Calculated properties

r²SCAN gives La2CuGe (P21/m) an elastic modulus c46 of -3.5 GPa.
r²SCAN predicts that monoclinic InZr₅S₈ (C2/m) has an elastic modulus c44 of 29.8 GPa, an elastic modulus c55 of 27.6 GPa, an elastic modulus c66 of 34.7 GPa, an elastic modulus c15 of 1.8 GPa, an elastic modulus c25 of 2.7 GPa and an elastic modulus c35 of 11.3 GPa.
r²SCAN+U gives triclinic BaCoP₂O₇ (P1̄) an elastic modulus c45 of 5.0 GPa, an elastic modulus c46 of 2.3 GPa and an elastic modulus c56 of -3.1 GPa.
r²SCAN predicts that orthorhombic TlCu₂O₂ (Imma) has an elastic modulus c44 of 19.0 GPa, an elastic modulus c55 of 6.9 GPa and an elastic modulus c66 of 2.1 GPa.